Computed values

[r²SCAN on r²SCAN+rVV10 geometries] surface-hydroxylated m-HfO₂(1̄11) (2.3 OH_t and 2.3 OH_br per nm²), F atom (bonded to S; one of 5 alike) of intact adsorbed SF6, θ = 0.76 nm⁻² (remark: less sure, as electrons probably drifted into a level that the hole pulls down): final-state Bader charge of F, including the core-hole charge = 0.05 e, adsorbate Bader electron gain in the core-hole state (overstates charge transfer) = 0.24